formula, system, functional, remark, result
otherwise hydrogen-terminated Si(110) surface, "band of the bend of SiH bonded to Ge (mixed with the bend of H bonded to two Si; one mode per cell) at the reacting site after the step SiH2Cl* → SiH* + HCl(g) (at two bonded surface atoms (Ge-SiH2Cl and Ge-H)), 1.3 nm² cell", rev-vdW-DF2, the product may have lower forms, harm. freq. 597 cm⁻¹
amorphous SiO2 with 4.1 OH per nm², "band of the O-H stretch of OH bonded to Si (2 modes per cell) at the reacting site before the step O-H* + Si2Cl6 → O-Si(SiCl3)Cl2* + HCl (SiCl3 = trichlorosilyl), 1.5 nm² cell", DFT (PBEsol), "such values missed their lab check in r2SCAN+rVV10; one small patch, and a learned potential made the glass", intensity-weighted centroid of the harmonic frequencies 3742 cm⁻¹